First-principles data

With DFT (r2SCAN), we obtain for the α-tellurium dioxide(101) surface (8.1 Å thick film) an electron affinity of 3.50 eV.
With DFT-PBEsol, we obtain for the ZnSrF4(001) surface [I41/a, no. 88] (11.6 Å thick film) an electron affinity of 3.08 eV.
Calculations on the (010) surface of Cd3Zn2SeTe4 [Imm2] (8.8 Å film) with hybrid DFT (HSE06) yield an electron affinity of 3.66 eV.
With DFT (r2SCAN), we obtain for the orthorhombic silver indium sulfide(100) surface (7.0 Å thick film) an electron affinity of 4.52 eV.
With hybrid DFT (HSE06), we obtain for the (100) face of silver antimony sulfide (AgSbS2) [Pnma, no. 62] (6.2 Å thick film) an electron affinity of 5.12 eV.
With hybrid DFT (HSE06), we obtain for the SnAgCl3(10-10) surface [R-3, no. 148] (4.1 Å thick film) an electron affinity of 2.65 eV.
With DFT (r2SCAN), we obtain for the TaLaN2O(010) surface [P21/m, no. 11] (3.9 Å thick film) an electron affinity of 1.37 eV.
Calculations on the RuTl2Cl2Br4(110) surface [C2/m, no. 12] (17.0 Å thick film) with DFT (r2SCAN) yield an electron affinity of 5.96 eV.